{"formula": "α-quartz SiO2", "sg": "P3_221", "case": "complex formed by Si-site Sn and Si-site C (SnSi–CSi), charge 0, atom: O with 1 C at 1.39 Å and 1 Sn at 1.95 Å, 1.4 Å from the defect", "xc": "r2SCAN ΔSCF", "remark": "such values missed their lab check", "O 1s core-level binding energy shift from the defect-free crystal [eV]": -0.01, "initial-state component of the oxygen 1s XPS chemical shift, referenced to the defect-free host [eV]": 0.67, "ΔE_B(O 1s) due to final-state effects (vs. the pristine host) [eV]": -0.68}
{"formula": "RuCp2 adsorbed on Ru(0001) precovered with 10.1 H per nm²", "case": "1.59 nm² cell", "xc": "RPBE//rev-vdW-DF2", "remark": "the same calculation in rev-vdW-DF2 missed its lab check on clean surfaces; the search may have missed a lower arrangement of the layer", "adsorption energy, with more negative values meaning stronger binding [eV]": 0.71, "E_ads − E_ads(clean surface), positive if weaker [eV]": 0.20}
{"formula": "InGaZnO4 (amorphous)", "case": "O atom (bonded to 2 In and 1 Ga; 3.35 Å from the defect) at an O vacancy (charge +2; the missing O was bonded to 2 In and 1 Zn; nearest metals In at 1.9 Å, In at 2.3 Å, Zn at 2.4 Å, Ga at 3.4 Å and Ga at 3.5 Å)", "xc": "LAK on r2SCAN geometries", "remark": "such values missed their lab check; a learned potential made the glass; includes a lasting rearrangement of the glass", "oxygen-17 quadrupolar coupling C_Q [MHz]": 4.09}
{"formula": "c-Si", "case": "complex formed by Co in an interstitial position and Ge on a lattice site (Co_i–Ge_Si), charge +1, spin 1, about C2v symmetry, nucleus: Si with 3 Si at 2.35 to 2.39 Å, 1 Ge at 2.43 Å and 1 Co at 2.44 Å, 2.44 Å from the atom with the most spin, mean of 2 alike", "xc": "r2SCAN on HSE06 geometries", "remark": "the isotropic part lacks core polarization", "Fermi-contact hyperfine coupling a for silicon-29 [MHz]": -11.4, "anisotropic ²⁹Si hyperfine constant b (A∥ = a + 2b) [MHz]": 1.66}